When orthorhombic Y$_2$TiO$_5$ (Pnma, orthorhombic) is calculated with r²SCAN, the maximum over directions of the r2SCAN lattice thermal conductivity (LTC) at 300 K is 10.68 W m⁻¹ K⁻¹.
We ran HSE on CdZn2O3 (Cmc21) and found that its calculated energy gap is 1.86 eV.
We ran r²SCAN on magnesium metaborate (C2/c, monoclinic) and found that its ρ is 3.34 g/cc, its formation energy with respect to competing phases is 41 meV per atom and its cohesion energy is 6.33 eV atom⁻¹.
We ran Boltzmann equation in the hybrid HSE06 on copper metavanadate (P$\bar{1}$, triclinic) (temperature: 300) (remark: without scattering by spins) and found that its average κ$_L$ at 300 K (HSE06, BTE) is 4.47 W m⁻¹ K⁻¹, its smallest eigenvalue of κ$_{lat}$ (HSE06, phonon BTE, T = 300 K) is 2.36 W m⁻¹ K⁻¹ and its ratio of κ$_L$ along the most conductive direction to that along the least conductive at 300 K (Boltzmann transport, HSE06) is 2.76.
We ran HSE on ZnIn2SnO6 (R3) and found that its calculated energy gap is 3.02 eV.
When MgVO$_3$ (Cmcm, orthorhombic) (temperature: 300, mass of: V, mass: 200.0) is calculated with Boltzmann equation in r2SCAN, with V's mass set to 200 (remark: without scattering by spins), the orientation-averaged phonon thermal conductivity at 300 K from the Boltzmann transport equation using r²SCAN and a modified mass for one element is 11.29 W m⁻¹ K⁻¹, the r2SCAN Boltzmann-transport lattice thermal conductivity κ$_l$ along the best-conducting direction at 300 K after mass substitution on one element is 13.01 W m⁻¹ K⁻¹, the minimum over directions of the lattice thermal conductivity κ$_l$ at 300 K from r2SCAN Boltzmann transport with mass substitution on one element is 9.52 W m⁻¹ K⁻¹, the κ$_L$,max/κ$_L$,min at 300 K (r²SCAN, BTE, mass of one element modified) is 1.37, the κ$_{lat}$ (avg., isotopically pure, 300 K, r2SCAN-BTE, mass of one element modified) is 11.33 W m⁻¹ K⁻¹ and the lattice thermal conductivity along the a axis at 300 K from the Boltzmann transport equation in r2SCAN with the atomic mass of one element changed is 13.01 W m⁻¹ K⁻¹.
We ran perturbation theory (r2SCAN) on In$_4$S$_3$ (Pnnm, orthorhombic) (temperature: 300, bands: hse06, carriers: holes, doping: 19) and found that its ε$_{inf}$ specified in the AMSET settings is 10.5.
We ran HSE06, on the structure from r2SCAN+rVV10, of the electrons alone, at long wavelengths on BaCdSe2 (Pnma) and found that its HSE06 refractive index is 2.452 and its Δn (HSE06) is 0.019.
When tetragonal lithium metaborate is calculated with AMSET without the carriers' screening of phonons (r2SCAN's bands fitted to HSE06's, with spin-orbit coupling), the polar optical phonon (POP) fraction of intrinsic electron scattering at 900 K is 96 %, the AMSET peak σS² along the most favourable axis divided by σS² along the least favourable axis at equal n-type doping and 900 K is 1.1, the maximum n-type power factor along the best axis at 900 K (AMSET) is 2.6 μW/(cm K²), the electron conductivity σ$_n$ at 900 K (10¹⁹ electrons/cm³, AMSET) is 13 S/cm and the AMSET carrier mobility at an n-type doping level of 10¹⁹ cm⁻³ and T = 900 K is 8 cm² V⁻¹ s⁻¹.
We ran Boltzmann equation in r2SCAN+U on BiNiIO$_6$ (P$\bar{3}$1c, trigonal) and found that its coherence fraction κ$_C$/κ$_L$ at 300 K (r2SCAN+U, BTE) is 7.43 % and its mean phonon Γ/ω (r2SCAN+U, 300 K) is 1.6 %.
When a (10$\bar{1}$1)-oriented Ca$_9$Pb$_3$O$_2$ surface (P$\bar{3}$m1, trigonal) is calculated with r²SCAN (remark: may be polar), the surface energy σ is 0.91 J m-2.
We ran phonons at Γ and the response to a field (r2SCAN) on CuZn$_2$AlTe$_4$ (I$\bar{4}$2m, tetragonal) and found that its static dielectric constant ε$_s$ (AMSET input) is 10.4 and its effective polar phonon energy is 26 meV.